cubic gallium arsenide (GaAs) (F-43m), in shear on (111) along [11-2], other stresses relaxed / GGA-PBEsol / true (Cauchy) shear stress when sheared by 1.4% 0.49 GPa / true (Cauchy) shear stress when sheared by 3.5% 1.17 GPa / true (Cauchy) shear stress when sheared by 7% 2.20 GPa / true (Cauchy) shear stress when sheared by 10.5% 3.07 GPa / true (Cauchy) shear stress when sheared by 14% 3.79 GPa / true (Cauchy) shear stress when sheared by 17.5% 4.36 GPa
silicon (Si) (Fd-3m), ordered alloy with Ga substituting for 1 of 16 Si atoms, neutral Si15Ga cell of symmetry F-43m, in shear on (111) along [11-2], other stresses relaxed / r²SCAN / true (Cauchy) shear stress when sheared by 1.4% 0.57 GPa / true (Cauchy) shear stress when sheared by 3.5% 1.42 GPa / true (Cauchy) shear stress when sheared by 7% 2.90 GPa / true (Cauchy) shear stress when sheared by 10.5% 4.34 GPa / true (Cauchy) shear stress when sheared by 14% 5.66 GPa / true (Cauchy) shear stress when sheared by 17.5% 6.74 GPa
AlN (P63mc), ordered alloy with Ga on 1 of 2 Al sites, wurtzite structure, neutral AlGaN2 cell of symmetry P3m1, Ga fills whole (0001) planes, in shear on (10-10) along [-12-10], other stresses relaxed / RPBE / true (Cauchy) shear stress when sheared by 21% 17.7 GPa / true (Cauchy) shear stress when sheared by 24.5% 18.6 GPa / true (Cauchy) shear stress when sheared by 26.3% 18.7 GPa / true (Cauchy) shear stress when sheared by 28% 18.7 GPa / true (Cauchy) shear stress when sheared by 29.8% 18.2 GPa / true (Cauchy) shear stress when sheared by 31.5% 17.5 GPa